Simulation summary

At the r²SCAN level, Al4 As1 In2 N5 (No. 156) shows a calculated E$_{gap}$ (HOMO-LUMO) of 0.000 eV. According to DD-r2SCANH, an indium-on-germanium substitution (In$_{Ge}$) in B2 Ca1 Ge1 O6 (No. 148) (substituted fraction x = 1/4) has a calculated E$_{gap}$ (HOMO-LUMO) of 0.000 eV, a total magnetic moment per cell of 1 μ_B and a largest local magnetic moment (spin contribution) of 0.091 μ_B. According to N12-SX, a neutral vacancy on the sulfur sublattice (v$_{S}$) (3-fold site) in Na2 Nb1 S4 V1 (No. 187) (32-atom simulation cell) (remark: doubtful: a label or description may not fit the structure that was computed) has a calculated E$_{gap}$ (HOMO-LUMO) of 0.198 eV, a total magnetic moment per cell of 4 μ_B and a largest local magnetic moment (spin contribution) of 1.626 μ_B. At the PBEsol+D3 level, a neutral vacancy on the gallium sublattice (V$_{Ga}$) (site 3 of 5) in ordered GaAs$_{0.4}$Sb$_{0.6}$ (No. 8) (30-atom simulation cell) shows a calculated E$_{gap}$ (HOMO-LUMO) of 0.000 eV. According to AM05, a chlorine-on-oxygen substitution (Cl$_{O}$) (site 3 of 3) in Cr1 La2 O6 (No. 15) (substituted fraction x = 1/24) has a calculated E$_{gap}$ (HOMO-LUMO) of 0.000 eV. According to r²SCAN, a germanium-on-gallium substitution (Ge$_{Ga}$) (site 3 of 5) in Al2 Ga5 P3 Sb4 (No. 8) (substituted fraction x = 1/15) has a calculated E$_{gap}$ (HOMO-LUMO) of 0.000 eV. According to optB88-vdW, Se substituting for Ge in orthorhombic CuGeO3 (Pmma) (25% Se) (remark: not the ground state) has a calculated E$_{gap}$ (HOMO-LUMO) of 0.000 eV. At the GGA-PBEsol level, a neutral vacancy on the sodium sublattice (V$_{Na}$) (site 3 of 3) in Na3 O4 Pu1 (No. 69) (32-atom simulation cell) shows a calculated E$_{gap}$ (HOMO-LUMO) of 0.000 eV. According to r²SCAN, a neutral vacancy on the tin sublattice (V$_{Sn}$) (next to 4 Si) in Ge2 Si4 Sn1 (No. 44) (28-atom simulation cell) (remark: doubtful: a label or description may not fit the structure that was computed) has a calculated E$_{gap}$ (HOMO-LUMO) of 0.000 eV. At the HSE level, As substituting for Se (8-fold site) in ZrSe2 (P4/nmm) (1 in 16) shows a calculated E$_{gap}$ (HOMO-LUMO) of 0.000 eV. At the r2SCANh level, Ba4PbSn3O12 (Im-3m) shows a calculated E$_{gap}$ (HOMO-LUMO) of 1.466 eV. According to BEEF-vdW, a neutral copper antisite on the indium site (Cu$_{In}$) in Cu4 Gd1 In1 (No. 216) (24-atom simulation cell) has a calculated E$_{gap}$ (HOMO-LUMO) of 0.000 eV. At the HSE level, a beryllium-on-indium substitution (Be$_{In}$) (site 2 of 2) in bixbyite In$_2$O$_3$ (substituted fraction x = 1/16) shows a calculated E$_{gap}$ (HOMO-LUMO) of 1.774 eV, a total magnetic moment per cell of 1 μ_B and a largest local magnetic moment (spin contribution) of 0.787 μ_B. At the HSE level, Ce substituting for Sr (6-fold site) in Sr3V2O8 (R-3m) (1 in 6) shows a calculated E$_{gap}$ (HOMO-LUMO) of 0.000 eV, a total magnetic moment per cell of 2 μ_B and a largest local magnetic moment (spin contribution) of 0.994 μ_B. According to HISS, Cu substituting for Mo in 2H-MoTe2 (P63/mmc) (1 in 8) has a calculated E$_{gap}$ (HOMO-LUMO) of 0.000 eV. At the GGA-PBEsol level, a cerium-on-tungsten substitution (Ce$_{W}$) in Ni1 O4 W1 (No. 13) (substituted fraction x = 1/4) (remark: not the ground state) shows a calculated E$_{gap}$ (HOMO-LUMO) of 0.000 eV. At the r2SCAN+D3(BJ)-ATM level, Al1 Au2 Zr3 (No. 141) shows a calculated E$_{gap}$ (HOMO-LUMO) of 0.000 eV. At the PBEsol+D3(BJ) level, In8 O19 P1 Zn8 (No. 160) shows a calculated E$_{gap}$ (HOMO-LUMO) of 0.000 eV. According to HSE, a chromium-on-silicon substitution (Cr$_{Si}$) in pyrochlore-type In$_2$Si$_2$O$_7$ (substituted fraction x = 1/8) has a calculated E$_{gap}$ (HOMO-LUMO) of 2.316 eV, a total magnetic moment per cell of 2 μ_B and a largest local magnetic moment (spin contribution) of 1.791 μ_B. According to HSE, a chromium-on-tungsten substitution (Cr$_{W}$) (next to 6 S) in ordered W$_{0.5}$Mo$_{0.5}$SSe (No. 187) (substituted fraction x = 1/6) has a calculated E$_{gap}$ (HOMO-LUMO) of 0.157 eV. According to M11, a neutral W vacancy (site 1 of 3) in W2Se3Te (P-6m2) (36-atom cell) (remark: doubtful: the moment doesn't fit the electron count, so bands are partly filled on this k-mesh) has a calculated E$_{gap}$ (HOMO-LUMO) of 0.000 eV, a total magnetic moment per cell of 1.778 μ_B and a largest local magnetic moment (spin contribution) of 0.408 μ_B. According to HSE, rhombohedral graphite (C) (No. 166) has a calculated E$_{gap}$ (HOMO-LUMO) of 0.071 eV. At the GGA-PBEsol level, a zinc-on-indium substitution (Zn$_{In}$) (site 3 of 3) in As5 In6 Sb1 (No. 115) (Zn doping level: 8.33%) shows a calculated E$_{gap}$ (HOMO-LUMO) of 0.000 eV. According to rVV10, a neutral vacancy on the sulfur sublattice (V$_{S}$) (next to 1 Mn) in Mn1 S6 Te2 (No. 12) (27-atom simulation cell) has a calculated E$_{gap}$ (HOMO-LUMO) of 0.193 eV. At the r²SCAN level, a neutral vacancy on the boron sublattice (V$_{B}$) (site 4 of 8) in As6 B8 P1 Sb1 (No. 8) (32-atom simulation cell) shows a calculated E$_{gap}$ (HOMO-LUMO) of 0.000 eV. According to BEEF-vdW, a cobalt-on-titanium substitution (Co$_{Ti}$) in S3 Ti1 (No. 11) (Co doping level: 25%) has a calculated E$_{gap}$ (HOMO-LUMO) of 0.094 eV. According to GGA-PBEsol, a neutral vacancy on the tin sublattice (V$_{Sn}$) (next to 1 Ge and 3 Si) in ordered Sn$_{0.125}$Ge$_{0.3125}$Si$_{0.5625}$ (No. 1) (32-atom simulation cell) has a calculated E$_{gap}$ (HOMO-LUMO) of 0.000 eV. At the DD-RSH-CAM level, a phosphorus-on-sulfur substitution (P$_{S}$) (site 1 of 2) in ordered CdS$_{0.6}$Se$_{0.4}$ (No. 8) (substituted fraction x = 1/9) shows a calculated E$_{gap}$ (HOMO-LUMO) of 0.000 eV. At the HSE level, MgVO3 (Cmcm) shows a calculated E$_{gap}$ (HOMO-LUMO) of 4.010 eV and a largest local magnetic moment (spin contribution) of 0.793 μ_B. At the r²SCAN level, a neutral H vacancy (site 1 of 2) in H3CuZnO3Cl (P21/m) (36-atom cell) shows a calculated E$_{gap}$ (HOMO-LUMO) of 0.426 eV. At the HSE level, Ba2 Mn1 O6 U1 (No. 225) shows a calculated E$_{gap}$ (HOMO-LUMO) of 1.782 eV and a largest local magnetic moment (spin contribution) of 4.070 μ_B. According to DD-RSH-CAM, neutral lithium at an interstitial site (Li$_{i}$) in Engel's salt (KMgH$_9$C$_2$O$_{10}$) (46-atom simulation cell) has a calculated E$_{gap}$ (HOMO-LUMO) of 5.418 eV, a total magnetic moment per cell of 1 μ_B and a largest local magnetic moment (spin contribution) of 0.288 μ_B.